DFT results

We ran HSE06+D3(BJ) on a Sc-for-Zr substitution in ZrGeSSe₃ [Cmc2₁] (on 1 of 6 sublattice sites) (remark: doubtful: it includes the strain energy of another functional's geometry) and found that its substitution energy is 0.6 eV.
We ran PET-OMat-S (machine-learned potential) on a Co-for-Pt substitution in LaIr₃Pt₂ [P6/mmm] (on 1 of 12 sublattice sites) and found that its substitution energy is 0.9 eV.